Computed values

- Al3 Pt2 in P-3m1, unsupported Ø 0.98 nm nanowire with [2-1-10] axial orientation, made, wire stoichiometry Al12Pt8, 20 atoms in the 1D unit cell, temperature 300 K, axial current flow: RPBE on rescaled r2SCAN geometries (remark: not checked against measurements; partly reconstructed from the ideal cut) conductance in the ballistic limit 7.78 G₀, ballistic conductance per unit cross-sectional area 0.777 ×10¹⁵ S/m², area-normalized ballistic conductance relative to bulk 1.64, conductivity ratio σ/σ_bulk assuming equal, constant relaxation times 1.02